DFT results

Task: estimate the derived from diffusion Monte Carlo on cohesion (with LDA's fixed nodes) and from the RPA on formation and cohesion (on r2SCAN's orbitals) result for Ca3Al2O6 in I4/mmm, no. 139.
Answer: cohesive energy missed by the RPA 0.27 eV/atom

Task: estimate the derived from diffusion Monte Carlo on cohesion (with LDA's fixed nodes) and from the RPA on formation and cohesion (on r2SCAN's orbitals) result for AlSiCN in P3m1, no. 156.
Answer: cohesive energy missed by the RPA 0.27 eV/atom

Q: What does derived from diffusion Monte Carlo on cohesion (with LDA's fixed nodes) and from the RPA on formation and cohesion (on r2SCAN's orbitals) give for Ba2SeO5 in I4mm, no. 107?
A: The cohesive energy missed by the RPA is 0.17 eV/atom.

Task: estimate the derived from diffusion Monte Carlo on cohesion (with LDA's fixed nodes) and from the RPA on formation and cohesion (on r2SCAN's orbitals) result for wurtzite LiCl.
Answer: cohesive energy missed by the RPA 0.21 eV/atom